NbNi2TiZn2(11-20) surface in P-3m1, no. 164, film 8.5 angstroms in thickness; r2SCAN; mean distance to the nearest neighbour 2.481 Å; distance between the film's outermost nuclei 6.823 Å; shortest distance between two atoms 2.415 Å
In3Ga2P5 in C2, (100) surface, 13.5 Å film; r2SCAN; mean distance to the nearest neighbour 2.425 Å; distance between the film's outermost nuclei 13.72 Å; shortest distance between two atoms 2.238 Å
Co2Fe4Mn3Ni(110) surface in Pmmm, no. 47, film 4.0 angstroms in thickness; PBEsol (remark: doubtful); mean distance to the nearest neighbour 2.358 Å; distance between the film's outermost nuclei 3.054 Å; shortest distance between two atoms 2.283 Å
MnPdS2(11-20) surface in R-3m, no. 166, film 4.7 angstroms in thickness; r2SCAN; mean distance to the nearest neighbour 2.285 Å; distance between the film's outermost nuclei 3.411 Å; shortest distance between two atoms 2.214 Å
HfZr2(10-11) surface in P6/mmm, no. 191, film 10.0 angstroms in thickness; r2SCAN; mean distance to the nearest neighbour 2.912 Å; distance between the film's outermost nuclei 8.369 Å; shortest distance between two atoms 2.867 Å
Ti6GeSi2 in P-62m, (10-10) surface, 17.8 Å film; r2SCAN; mean distance to the nearest neighbour 2.584 Å; distance between the film's outermost nuclei 16.32 Å; shortest distance between two atoms 2.512 Å
AlN7Sc6(100) surface in C2/m, no. 12, film 9.8 angstroms in thickness; HSE06; mean distance to the nearest neighbour 2.076 Å; distance between the film's outermost nuclei 9.203 Å; shortest distance between two atoms 1.917 Å
La4Se5Sr(001) surface in I4/mmm, no. 139, film 15.1 angstroms in thickness; r2SCAN; mean distance to the nearest neighbour 3.024 Å; distance between the film's outermost nuclei 12.72 Å; shortest distance between two atoms 2.962 Å
La3CSb in P63/mmc, (10-10) surface, 6.0 Å film; r2SCAN; mean distance to the nearest neighbour 2.737 Å; distance between the film's outermost nuclei 4.007 Å; shortest distance between two atoms 2.541 Å
Ge2TaTi2(100) surface in P4/mbm, no. 127, film 6.8 angstroms in thickness; r2SCAN; mean distance to the nearest neighbour 2.599 Å; distance between the film's outermost nuclei 5.428 Å; shortest distance between two atoms 2.577 Å
Sc4Pt2CuZn in R-3m, (11-20) surface, 6.9 Å film; r2SCAN; mean distance to the nearest neighbour 2.748 Å; distance between the film's outermost nuclei 4.862 Å; shortest distance between two atoms 2.610 Å
Ag8Au, (110) surface slab, ≈12-Å-thick layer, film plane {100} in the underlying cubic frame, outermost Ag exchanged for In; PBEsol; mean distance to the nearest neighbour 2.869 Å; height between the outermost atoms 12.52 Å; distance from a replaced site to the nearest atom of the rest of the film 2.854 Å
CdO, (10-10) surface slab, approximately 13 Å thick, with Se on the outermost O sites; PBEsol; mean distance to the nearest neighbour 2.212 Å; height between the outermost atoms 12.18 Å; distance from a replaced site to the nearest atom of the rest of the film 2.554 Å
YAgS2 in P3m1, (11-20) surface, 10.0 Å film; HSE06; mean distance to the nearest neighbour 2.511 Å; distance between the film's outermost nuclei 8.339 Å; shortest distance between two atoms 2.371 Å
CdGa2HfO6(10-10) surface in P-3m1, no. 164, film 11.9 angstroms in thickness; HSE06; mean distance to the nearest neighbour 1.912 Å; distance between the film's outermost nuclei 11.20 Å; shortest distance between two atoms 1.740 Å
PbSnTe2 in R-3m, (11-20) surface, 4.5 Å film; r2SCAN; mean distance to the nearest neighbour 2.987 Å; distance between the film's outermost nuclei 2.341 Å; shortest distance between two atoms 2.947 Å